Ga migration in the +1 charge state along the O-Si⁴⁺-O path at the Si(110)/SiO₂ interface (model E, around site 18, Si-O-Si angles 146° and 124°) was studied in HSE06, where its formation energy relative to the atom in crystalline Si and a host with the same charge equals 2.32 eV.

boron migrating in charge state +1 along Si⁰-Si²⁺-O (entry 30, with 2.35 Å Si-Si bond and 138° Si-O-Si angle) at the model E interface between (110) silicon and SiO₂ was studied in HSE06, where its formation energy relative to the atom in crystalline Si and a host with the same charge equals 1.52 eV.